PBEsol+U run on YCrO3 in Pnma, (001) surface, 5.2 Å film (remark: not the ground state) finished: net magnetization = 0.60 μB/atom
r2SCAN run on (100)-oriented tetragonal CoNa3O2 surface in #136, 13.9 Å thick film finished: net magnetization = 0.33 μB/atom
PBEsol run on (010)-oriented orthorhombic C2ErNi surface in #38, 4.5 Å thick film (remark: doubtful) finished: net magnetization = 0.61 μB/atom
r2SCAN run on (110)-oriented tetragonal Fe2Mn2Ni3Pd surface in #123, 5.6 Å thick film finished: net magnetization = 2.10 μB/atom
PBEsol run on Pd2NiAu in R-3m, (10-10) surface, 4.8 Å film finished: net magnetization = 0.36 μB/atom
LDA+U+SOC run on (010)-oriented monoclinic GdO2 surface in #12, 3.9 Å thick film finished: net magnetization = 2.32 μB/atom
r2SCAN run on cubic IrMnRhSi in #216 finished: net magnetization = 1.25 μB/atom
PBEsol run on (110)-oriented tetragonal CrPd3Ti4 surface in #123, 6.2 Å thick film finished: net magnetization = 0.08 μB/atom